Computed values

1. V3Mo2Ru (space group Cmmm): r²SCAN imaginary dielectric function ε2 (interband only) at 3 eV 28, imaginary dielectric function ε2 (interband only) at 5 eV 12
2. orthorhombic ZrGaAl (space group No. 62): r²SCAN imaginary dielectric function ε2 (interband only) at 0.5 eV 66, imaginary dielectric function ε2 (interband only) at 0.75 eV 38, imaginary dielectric function ε2 (interband only) at 1 eV 35, imaginary dielectric function ε2 (interband only) at 1.25 eV 33, imaginary dielectric function ε2 (interband only) at 1.5 eV 25, imaginary dielectric function ε2 (interband only) at 2 eV 23
3. orthorhombic Rh₆Ga₅Sn (space group No. 65): r²SCAN imaginary dielectric function ε2 (interband only) at 3 eV 12, imaginary dielectric function ε2 (interband only) at 5 eV 5.1
4. Ca2Ag3Sn (space group Fmmm): r²SCAN imaginary dielectric function ε2 (interband only) at 0.5 eV 60, imaginary dielectric function ε2 (interband only) at 0.75 eV 46, imaginary dielectric function ε2 (interband only) at 1 eV 38, imaginary dielectric function ε2 (interband only) at 1.25 eV 27, imaginary dielectric function ε2 (interband only) at 1.5 eV 17, imaginary dielectric function ε2 (interband only) at 2 eV 12
5. tetragonal Mg₄AuGa (space group No. 123): r²SCAN imaginary dielectric function ε2 (interband only) at 0.5 eV 70, imaginary dielectric function ε2 (interband only) at 0.75 eV 59, imaginary dielectric function ε2 (interband only) at 1 eV 45, imaginary dielectric function ε2 (interband only) at 1.25 eV 24, imaginary dielectric function ε2 (interband only) at 1.5 eV 14, imaginary dielectric function ε2 (interband only) at 2 eV 7.7
6. monoclinic Y₂Ni₂In₃ (space group No. 12): r²SCAN imaginary dielectric function ε2 (interband only) at 3 eV 12, imaginary dielectric function ε2 (interband only) at 5 eV 7.8
7. Sc2HfTiN4 (space group P2/m): r²SCAN imaginary dielectric function ε2 (interband only) at 3 eV 2.8, imaginary dielectric function ε2 (interband only) at 5 eV 6.4
8. tetragonal MnPd₂Au (space group No. 123): r²SCAN imaginary dielectric function ε2 (interband only) at 3 eV 12, imaginary dielectric function ε2 (interband only) at 5 eV 5.0
9. hexagonal Hf₂GeP (space group No. 194): r²SCAN imaginary dielectric function ε2 (interband only) at 0.5 eV 12, imaginary dielectric function ε2 (interband only) at 0.75 eV 13, imaginary dielectric function ε2 (interband only) at 1 eV 13, imaginary dielectric function ε2 (interband only) at 1.25 eV 16, imaginary dielectric function ε2 (interband only) at 1.5 eV 18, imaginary dielectric function ε2 (interband only) at 2 eV 21
10. trigonal LaZrNi₂As₂ (space group No. 164): r²SCAN imaginary dielectric function ε2 (interband only) at 0.5 eV 23, imaginary dielectric function ε2 (interband only) at 0.75 eV 20, imaginary dielectric function ε2 (interband only) at 1 eV 17, imaginary dielectric function ε2 (interband only) at 1.25 eV 17, imaginary dielectric function ε2 (interband only) at 1.5 eV 13, imaginary dielectric function ε2 (interband only) at 2 eV 14
11. tetragonal LaMgIn₃ (space group No. 119): r²SCAN imaginary dielectric function ε2 (interband only) at 3 eV 17, imaginary dielectric function ε2 (interband only) at 5 eV 5.1
12. tetragonal Ir₂TiSn (space group No. 139): r²SCAN imaginary dielectric function ε2 (interband only) at 0.5 eV 34, imaginary dielectric function ε2 (interband only) at 0.75 eV 27, imaginary dielectric function ε2 (interband only) at 1 eV 25, imaginary dielectric function ε2 (interband only) at 1.25 eV 24, imaginary dielectric function ε2 (interband only) at 1.5 eV 16, imaginary dielectric function ε2 (interband only) at 2 eV 21